Simulation summary

Task: estimate the WC result for O(Cl) in rock-salt potassium chloride (25% O doping).
Answer: net spin magnetic moment per cell 1 μ_B and maximum site-projected spin moment 0.707 μ_B

Q: What does r2SCAN+rVV10 give for the (110) surface plane of monoclinic Ni2Ge3O8 (C2/m, no. 12) (d_slab = 4.9 Å)?
A: The calculated E_g is 1.69 eV.

Q: What does DFT-r2SCAN give for a neutral Mg vacancy (site 1 of 3) in Mg3In2SnO8 (Cm) (28-atom cell, from the pure elements)?
A: The defect formation energy is 8.97 eV.

Q: What does SCAN+rVV10 give for a freestanding sheet of monoclinic Pb2MgI6 (C2/m, no. 12) (3 monolayers)?
A: The conduction band minimum below the vacuum level is 3.61 eV.

Task: estimate the LAK result for Pb(i)^{0} in monoclinic Pb7S3Se4 (Cm, no. 8) (supercell size: 42 atoms, reference: pure elements) (remark: doubtful: it includes the strain energy of another functional's geometry).
Answer: defect formation energy 3.74 eV

Task: estimate the WC result for hexagonal Pd12Ca (P6/mmm, no. 191).
Answer: D(E) averaged from about 0.4 eV below to about 0.4 eV above E_F 1.425 states/eV per atom

Q: What does r2SCAN+D3(BJ) give for a neutral Sc vacancy (site 1 of 3) in Sc5AlN6 (Pmmm) (48-atom cell) (remark: doubtful: the moment doesn't fit the electron count, so bands are partly filled on this k-mesh)?
A: The net spin magnetic moment per cell is 1.282 μ_B and the maximum site-projected spin moment is 0.195 μ_B.

Task: estimate the LAK result for Ru6NiCu2Al5 (P4mm) (remark: doubtful: it includes the strain energy of another functional's geometry).
Answer: formation energy from the elements -0.37 eV atom⁻¹